Computed values

The reaction Ru(EtCp)2 → C14H17Ru* + H* (by C-H scission; Ru(EtCp)2 = bis(ethylcyclopentadienyl)ruthenium) on (0001) surface of ruthenium with all fcc hollow sites occupied by hydrogen atoms (cell footprint 1.01 nm²) was studied in r2SCAN+rVV10, where its C–H separation at the saddle point for the bond that breaks equals 1.84 Å, its TS imaginary frequency (lower bound) equals 620 1/cm and its ZPE correction to the transition-state energy, relative to the separated reactants equals -0.16 eV. The reaction RuCp2 → C10H9Ru* + H* (by C-H scission; RuCp2 = bis(cyclopentadienyl)ruthenium) on bare Mo(110) (1.12 nm² cell) was studied in r2SCAN+rVV10 (remark: crowded by its periodic images), where its C–H separation at the saddle point for the bond that breaks equals 1.46 Å, its TS imaginary frequency (lower bound) equals 811 1/cm and its ZPE correction to the transition-state energy, relative to the separated reactants equals -0.32 eV. Within r2SCAN+rVV10, the reaction FC6H4NH2 → C6H5FN* + H* (by C-H scission) on bare (110) face of tungsten (cell footprint 1.13 nm²) is found to have a C–H separation at the saddle point for the bond that breaks of 1.64 Å and a TS imaginary frequency (lower bound) of 1176 1/cm. The reaction SiH2CH3* → SiH* + CH4(g) (elimination from an adsorbed fragment; the group's CH3 leaves with one of its own H atoms) at two bonded surface atoms (Ge-SiH2CH3 and Ge-H) on Si(110) surface with all other surface sites capped by H (cell cross-section 1.25 nm² parallel to the surface) was studied in r2SCAN+rVV10, where its TS distance between the C and H atoms that become bonded equals 1.52 Å, its transition-state interatomic distance of the Si–C bond broken in the reaction equals 2.28 Å, its transition-state interatomic distance of the Si–H bond broken in the reaction equals 1.52 Å and its lower bound on ν_imag at the transition state equals 1172 1/cm. The reaction triazole → C2H2N3* + H* (by C-H scission; triazole = 1,2,4-triazole) on bare (111) face of copper (cell footprint 0.88 nm²) was studied in r2SCAN+rVV10, where its C–H separation at the saddle point for the bond that breaks equals 1.47 Å and its TS imaginary frequency (lower bound) equals 1068 1/cm.